Task: estimate the PBEsol result for a neutral Mg antisite on the In site in hexagonal Mg-Ni-In compound Mg2Ni3In (#194) (36-atom cell).
Answer: DOS within ~0.4 eV of EF 0.685 states/eV per atom

Q: What does HISS give for Ge incorporated on the Si sublattice (4-fold site) in orthorhombic La2Pt4InSi3 (lanthanum platinum indium silicide) (#21) (1 in 9)?
A: The DOS within ~0.4 eV of EF is 0.368 states/eV per atom.

Task: estimate the r²SCAN result for Ge incorporated on the Ga sublattice in trigonal La-Y-Ga compound LaY2Ga6 (#162) (1 in 18).
Answer: DOS within ~0.4 eV of EF 0.374 states/eV per atom

Q: What does PBEsol give for a neutral O vacancy (4-fold site) in BaCo2P2O8 (R-3) (52-atom cell)?
A: The DOS within ~0.4 eV of EF is 0.299 states/eV per atom, the electron spin polarization in an energy window around EF is -98.40 %, the net spin magnetisation per cell is 24 Bohr magnetons and the maximum local spin moment is 2.570 Bohr magnetons.

Task: estimate the r²SCAN result for Ni17PtSi6 (C2).
Answer: DOS within ~0.4 eV of EF 0.755 states/eV per atom

Task: estimate the SCAN result for IrPd3Zn4 (P4/mmm).
Answer: DOS within ~0.4 eV of EF 0.278 states/eV per atom

Q: What does HSE06 give for a neutral Pd antisite on the Ca site in orthorhombic Ca2Pt3PdSi4 (calcium platinum palladium silicide) (#21) (30-atom cell)?
A: The DOS within ~0.4 eV of EF is 0.333 states/eV per atom.

Q: What does PBEsol give for orthorhombic Ge3Pb5 (#42)?
A: The DOS within ~0.4 eV of EF is 0.270 states/eV per atom.

Q: What does r²SCAN give for a neutral Se interstitial in monoclinic BiGeSe2Y4 (#10) (32-atom cell)?
A: The DOS within ~0.4 eV of EF is 0.264 states/eV per atom.

Task: estimate the HSE06 result for Pt incorporated on the Ni sublattice (8-fold site) in rhombohedral Ti-Ni compound Ti3Ni4 (#148) (1 in 16).
Answer: DOS within ~0.4 eV of EF 0.499 states/eV per atom

Task: estimate the HSE12 result for rhombohedral Ba-Rh-Cu compound BaRhCu2 (#160) (remark: doubtful: the average over energy may be far from the value at the Fermi level itself, and can even change the other way).
Answer: DOS within ~0.4 eV of EF 0.367 states/eV per atom

Task: estimate the r²SCAN result for a neutral Bi monovacancy in monoclinic As2BiLa4Te (#10) (32-atom cell).
Answer: DOS within ~0.4 eV of EF 0.449 states/eV per atom

Task: estimate the HSE06 result for a neutral Ta monovacancy (site 3 of 3) in monoclinic Ta-Nb compound Ta6Nb5 (#12) (33-atom cell).
Answer: DOS within ~0.4 eV of EF 1.077 states/eV per atom

Task: estimate the HSE06 result for a neutral Sc monovacancy in tetragonal CaScSb (calcium scandium antimonide) (#129) (24-atom cell).
Answer: DOS within ~0.4 eV of EF 0.520 states/eV per atom

Task: estimate the PBEsol result for Si incorporated on the Al sublattice (5-fold site) in orthorhombic Ca-Zn-Al compound CaZn2Al2 (#67) (1 in 12).
Answer: DOS within ~0.4 eV of EF 0.322 states/eV per atom

Task: estimate the HISS result for tetragonal Ca5Sn2Sb (calcium tin antimonide) (#140).
Answer: DOS within ~0.4 eV of EF 0.237 states/eV per atom